Computed values

chalcopyrite MgSiP2 [I-42d], +2% uniaxial strain along [110], other dimensions held by AM05 -> strain energy per atom 3.166 meV per atom, uniaxial stress (tension positive) 2.360 GPa